First-principles data

formula & case & functional & remark & ε(+2/0) − E_VBM, 4H-SiC [eV] \\
\hline
C-for-Si substitution in the near-interface region of SiO2 on polar-oriented 4H-SiC & 0.8 Å into the 4H-SiC from interface 1, the Si face, (0001), of 4H-SiC against SiO2, at a site bonded to 3 C + 1 O & TASK & one site in one model; includes a wider rearrangement of the stack; the same calculation in HSE06 missed its lab check & 0.16 \\